BaTlSe₆I (P6̄m2, no. 187) was studied in WC (remark: doubtful), where its density of states within about 0.2 eV of the Fermi energy equals 0.286 states/eV per atom.
NaKSe (R3̄m, no. 166) was studied in HSE06, where its theoretical energy band gap equals 2.21 eV.
ScCuOS (P4/nmm) (at 5 GPa) was studied in r2SCAN, where its lowest optical phonon frequency at Γ (imaginary shown as negative) equals 55.54 cm^-1, its direction-averaged optical dielectric constant equals 7.727, its long-wavelength refractive index n_∞ averaged over polarisation directions equals 2.780 and its Δn (n_e − n_o) equals -0.146.
Within PBEsol, Ru₂RhNiAl₄ (Pmm2, no. 25) is found to have a lowest optical phonon frequency at Γ (imaginary shown as negative) of 122.1 cm^-1, an EPC constant λ of 0.097 and a mean free path l_e of conduction electrons at 300 K of 33.60 nm.
Within r2SCAN, MgAlGaSnAs₄ (I4̄, no. 82) (remark: without LO-TO splitting) is found to have a highest optical phonon frequency at Γ of 335 cm^-1.
CuC₂N₂O₂ (P1̄, no. 2) was studied in PBEsol (remark: not the ground state), where its highest spin moment of any atom equals 0.681 μ_B.
MgInAlTe₄ (I4̄, no. 82) was studied in HISS+SOC, where its bulk modulus B_0 equals 27 GPa.
Ca₂LaLu (P4mm, no. 99) was studied in r2SCAN+D3(BJ), where its formation energy equals 0.08 eV atom⁻¹.
V3Fe5 (R32) (on the lattice of Mn3Fe5) was studied in r2SCAN (remark: doubtful; without LO-TO splitting), where its highest optical phonon frequency at Γ equals 269 cm^-1.
Within r2SCAN, ilmenite-type NaNbO₃ (-1% biaxial strain in the (0001) plane) (remark: without LO-TO splitting) is found to have a highest optical phonon frequency at Γ of 804 cm^-1.
Within PET-OMat-S (machine-learned potential), beta-NiMn (+1.6% uniaxial strain along [110], other dimensions held) is found to have a lowest optical phonon frequency at Γ (imaginary shown as negative) of 228.8 cm^-1.
Within PBEsol, CuPS₃ (P4₂/mnm, no. 136) (+2.4% uniaxial strain along [001]) (remark: doubtful) is found to have a static k value of 9.8.